DFT results

compound	space group	system	functional	remark	result
BaZn3Si	I4mm	-	PET-MAD-S 1.6 (machine-learned potential)	-	formation energy -0.30 eV/atom
BaSr2Ga	P4mm	-	WC	doubtful: it includes the strain energy of another functional's geometry	formation energy -0.19 eV/atom
zinc metatitanate	Cmc21	-	rigid-ion Morse (force field)	doubtful: it relaxed to a cell whose proportions differ from the given one's by over 8%	volume 10.3 Å³/atom
Sr4CaTe5	I4/mmm	-	PET-OMat-S (machine-learned potential)	-	elastic constant C44 15.13 GPa; Poisson's ratio (Hill average) 0.239; longitudinal speed of sound in a polycrystal 3.598 km/s; transverse speed of sound in a polycrystal 2.107 km/s; elastic Debye temperature 208.6 K
Ag5Ge	Amm2	-	AM05	-	calculated band gap 0.00 eV
CaH2CdO2Cl2	P3m1	-	LDA	-	mean electron effective mass 0.43 m_e
BeCd4Se3Te2	Imm2	under an applied pressure of 2 GPa	r2SCAN	-	volume 27.6 Å³/atom
nickel diantimonide	Fm-3m	-	HSE06	-	density of states within about 0.2 eV of the Fermi level 0.221 states/eV per atom; mean Fermi velocity 6.735 10⁵ m/s
BaIn2Te4	Cccm	-	MS-B86bl	doubtful: it includes the strain energy of another functional's geometry	formation energy -0.83 eV/atom
MoPt3	P63/mmc	-	r2SCAN+rVV10	-	density of states within about 0.2 eV of the Fermi level 0.663 states/eV per atom
SrSnSe2	R-3m	-	PBEsol	-	volume 28.5 Å³/atom
La10CuAu	I4/mmm	-	SevenNet-l3i5 (machine-learned potential)	doubtful: it relaxed to a cell whose proportions differ from the given one's by over 8%	bulk modulus 31 GPa